First-principles data

formula  space group  method  remark  ΔH_f [eV per atom]  observed
AgInSe2 (AISe)  P4/nmm, No. 129  MACE-MPA-0 (machine-learned potential)  -  -0.3  AgInSe2 (I-42d): formation enthalpy -241.8 kJ/mol
In3AlGa2S3Se3  Cm, No. 8  r2SCAN+rVV10  doubtful: it includes the strain energy of another functional's geometry  -0.7  -
Sb2SeSTe  P2/m, No. 10  PET-MAD-S 1.6+D3(BJ) (machine-learned potential)  -  -0.2  -
NaCl-type barium monosulfide  -  PBEsol  -  -2.1  formation enthalpy -2.411 eV/atom (291 K)